Calculated properties

- reaction NiCp(NO)* → Ni(NO)* + (Cp)* on Al/Ni-terminated NiAl(110) precovered with 10.7 H per nm², lateral cell area: 0.94 nm²: optB88-vdW//rev-vdW-DF2 (remark: the same calculation in rev-vdW-DF2 missed its lab check on clean surfaces' barriers; the layer rearranges into a higher form than its reference, and a lower one may exist; the barrier may be too high, as the path starts above the reactants' lowest state; the saddle has no imaginary mode on a rigid slab) activation barrier from the adsorbed reactant 3.25 eV
- CH₃CCHCCH₂* → CH₂CCHC* + CH₃* on Co/Si-terminated CoSi₂(110): r2SCAN+rVV10//rev-vdW-DF2 (remark: the same calculation in rev-vdW-DF2 missed its lab check) activation barrier from the adsorbed reactant 1.81 eV
- NH₃(ads) → NH₂(ads) + H(ads) on Ru(0001) at a CH₂CHCH₂ precoverage of 2.9 nm⁻², lateral cell area: 1.02 nm²: optB88-vdW//rev-vdW-DF2 (remark: the same calculation in rev-vdW-DF2 missed its lab check on clean surfaces' barriers) activation barrier from the adsorbed reactant 1.08 eV, reverse activation barrier from the separately adsorbed products 1.45 eV, energy of the transition state less that on the clean surface, both relative to the gas 0.27 eV
- reaction Ni(CH3N(CH3)CH2CHN(CH3)CH3)Cl2* → NiCl2* + CH3N(CH3)CH2CHN(CH3)CH3* on Ni/Si-terminated NiSi(010) (axes b < a < c): rev-vdW-DF2 (remark: this method missed its lab check; further bonds break past the saddle) activation barrier from the adsorbed reactant 0.13 eV
- HfH(NH₂)* → HfH* + NH₂* on Hf/N-terminated HfN(100): rev-vdW-DF2 (remark: this method missed its lab check) activation barrier from the adsorbed reactant 1.34 eV
- dissociation of adsorbed Mo(CH₂CHCH₂)₄ into adsorbed Mo(CH₂CHCH₂)₃(CH₂CHCH) and H on H-precovered Mo(110) (11.4 H atoms per nm²), lateral cell area: 1.75 nm²: optB88-vdW//rev-vdW-DF2 (remark: the same calculation in rev-vdW-DF2 missed its lab check on clean surfaces' barriers) activation barrier from the adsorbed reactant 0.32 eV
- reaction Rh(hfac)(CO)2* → Rh(hfac)(CO)* + CO* on Rh(100), hfac: hexafluoroacetylacetonate: optB88-vdW//rev-vdW-DF2 (remark: the same calculation in rev-vdW-DF2 missed its lab check) activation barrier from the adsorbed reactant 0.21 eV, energy of the transition state relative to the gas-phase reactant -4.03 eV
- elementary step HCO* → CO* + H* on the Al/Cu-terminated η2-CuAl(001) surface, with cell axes ordered b < c < a: RPBE//rev-vdW-DF2 activation barrier from the adsorbed reactant 0.71 eV
- the reaction HCOOH* → COOH* + H* on Ir(111) precovered with 7.8 CO per nm², 1.03 nm² cell: optB88-vdW//rev-vdW-DF2 (remark: the same calculation in rev-vdW-DF2 missed its lab check on clean surfaces' barriers; the layer rearranges into a higher form than its reference, and a lower one may exist; the saddle is mainly another motion than the bond's breaking) activation barrier from the adsorbed reactant 0.81 eV, reverse activation barrier from the separately adsorbed products 1.04 eV, energy of the transition state less that on the clean surface, both relative to the gas 0.30 eV
- decomposition of Al(C₂H₅)Br₂* to AlBr₂* + C₂H₅* on D0₂₃-structured (I4/mmm) ZrAl₃(110) with Al termination: RPBE//rev-vdW-DF2 (remark: the saddle is mainly another motion than the bond's breaking) activation barrier from the adsorbed reactant 0.38 eV, energy of the transition state relative to the gas-phase reactant -0.71 eV
- reaction Mo((CH3)3CN)(N(CH3)2)2* → Mo(N(CH3)2)2* + (CH3)3CN* on Mo/Si-terminated tetragonal MoSi2(110): RPBE//rev-vdW-DF2 activation barrier from the adsorbed reactant 1.13 eV
- dissociation of adsorbed Al(CH₃CH(CH₂)CH₃)2 into adsorbed Al(CH₃CH(CH₂)CH₃) and CH₃CH(CH₂)CH₃ on Al/Ru-terminated RuAl(110): RPBE//rev-vdW-DF2 activation barrier from the adsorbed reactant 0.14 eV
- reaction Cu(dmap)2* → Cu(CH3N(CH3)CH2CH(CH2)O)(dmap)* + H* on Al-terminated θ-CuAl2(001) precovered with 1.6 dmap per nm², 1.83 nm² cell, dmap: 1-dimethylamino-2-propoxide: optB88-vdW//rev-vdW-DF2 (remark: the same calculation in rev-vdW-DF2 missed its lab check on clean surfaces' barriers; the layer rearranges into a higher form than its reference, and a lower one may exist; the surface itself rearranges) activation barrier from the adsorbed reactant 2.06 eV
- the reaction cyclo[CH(SiI)CHCHCHCH]* → (Cp)* + SiI* on Si/Ti-terminated C54-TiSi2(131) (axes a < b < c): r2SCAN+rVV10//rev-vdW-DF2 (remark: the same calculation in rev-vdW-DF2 missed its lab check) activation barrier from the adsorbed reactant 0.94 eV
- SiH₃N(C(CH₃)(NCH(CH₃)₂))(CH(CH₃)₂)* → iPr-amd* + SiH₃* on the Si-terminated NiSi₂(111) surface, iPr-amd: N,N'-diisopropylacetamidinate: optB88-vdW//rev-vdW-DF2 (remark: the same calculation in rev-vdW-DF2 missed its lab check; a lower, chelated state may have been missed) activation barrier from the adsorbed reactant 0.41 eV